Calculated properties

| Crystal | Case | Method | Remark | Passivation reaction energy (negative if exothermic) exchanging atoms with α-rhombohedral B and Si (Fermi level at mid-gap of Si) [eV] |
|---|---|---|---|---|
| Si3≡Si• center with its central Si replaced by B near the interface between HfO2 and Si(001) | bottom interface Si(001)/HfO2, no. 2, 0.7 Å on the Si side | HSE06 | one site in one model; not checked against measurements | 1.10 |